Simulation summary

* tetragonal Ca4Zn2N2BiSb (P4/mmm, no. 123): DFT-LDA average DOS within approximately ±0.2 eV of the Fermi level 0.118 states/eV per atom
* hexagonal Ti2TaCu6 (P6/mmm, no. 191), under 6 GPa pressure: TPSS average DOS within approximately ±0.2 eV of the Fermi level 0.485 states/eV per atom
* rhombohedral Sc4AuAg2Cd (R-3m, no. 166): r2SCAN+SOC average DOS within approximately ±0.2 eV of the Fermi level 0.738 states/eV per atom
* TiV2CrN4 (R3m), on the lattice of TiNb2CrN4: r2SCAN meta-GGA average DOS within approximately ±0.2 eV of the Fermi level 0.644 states/eV per atom, spin polarization P close to the Fermi level 43.39 %, maximum local spin moment 2.781 Bohr magnetons
* cubic YO2 (Fm-3m, no. 225): DFT (PBEsol) average DOS within approximately ±0.2 eV of the Fermi level 1.462 states/eV per atom, Fermi velocity averaged over the Fermi surface 2.219 10⁵ m/s, energy per atom referenced to the C2/m structure 310.2 meV atom⁻¹
* cubic Ti6AuIn (Pm-3, no. 200), under 1.5 GPa pressure: AM05 (remark: doubtful: the average over energy may be far from the value at the Fermi level itself, and can even change the other way) average DOS within approximately ±0.2 eV of the Fermi level 0.988 states/eV per atom
* monoclinic CrSi (P21/c, no. 14), -1% [100] uniaxial strain: r2SCAN meta-GGA average DOS within approximately ±0.2 eV of the Fermi level 0.606 states/eV per atom, E_strain 1.366 meV atom⁻¹, σ_uniaxial (tensile > 0) -3.888 GPa
* MoW2Se3Te3 (P3m1), at 4 GPa: r2SCAN meta-GGA average DOS within approximately ±0.2 eV of the Fermi level 0.324 states/eV per atom
* tetragonal TaNbCo4Mo2 (P-4m2, no. 115), under biaxial strain of +0.5% in the (001) plane: r2SCAN meta-GGA average DOS within approximately ±0.2 eV of the Fermi level 1.296 states/eV per atom, E_strain 0.274 meV atom⁻¹, average in-plane normal stress (+ tensile, − compressive) 0.976 GPa
* tetragonal Zn2CrSe4 (P-42m, no. 111): rev-vdW-DF2 average DOS within approximately ±0.2 eV of the Fermi level 0.345 states/eV per atom, spin polarization P close to the Fermi level 100 %, maximum local spin moment 2.042 Bohr magnetons
* monoclinic TaTi2W3Al2 (C2, no. 5): revTPSS average DOS within approximately ±0.2 eV of the Fermi level 1.089 states/eV per atom
* tetragonal SrAl6 (P4/mmm, no. 123), keeping the SrGa6 lattice: rMS-RPBEl average DOS within approximately ±0.2 eV of the Fermi level 0.312 states/eV per atom